DFT results

* Ta₃TeS [Cmcm, no. 63]: rVV10 formation energy -0.42 eV/atom
* Ag₂TiS₃ [Cc, no. 9]: DFT-r2SCAN hole mass (harmonic mean over directions) 1.134 m_e, highest zone-centre vibration of the computed cell 441.9 cm⁻¹